Calculated properties

formula  system  method  remark  result
non-crystalline HfO2 carrying 6.7 OH per nm² of surface  surface O atom (bonded to 2 H and Hf; donating 2 H bonds to O; 1.5 Å below the adsorbate-free surface's top heavy atom) beside adsorbed atomic S, at a coverage of 0.84/nm²  r²SCAN on r²SCAN+rVV10 geometries  one small patch, and a learned potential made the glass; a bond of the surface opens  Bader charge on O in the ground state -1.38 e; Q_Bader of O (final state, incl. core-hole charge) -0.86 e
hydroxylated wz-ZnO(0001) (5.6 μ-OH nm⁻²)  surface O atom (bonded to H and 2 Zn; accepting an H bond from O; 0.2 Å above the adsorbate-free surface's top heavy atom) beside the adsorbed product of the step O-H* + In(NMe2)3 → O-In(NMe2)2* + HNMe2, at a coverage of 0.92/nm²  r²SCAN on r²SCAN+rVV10 geometries  the slab has an unscreened polarization field; the product may have lower forms; less sure, as electrons probably drifted into a level that the hole pulls down  Q_Bader of O (final state, incl. core-hole charge) -0.81 e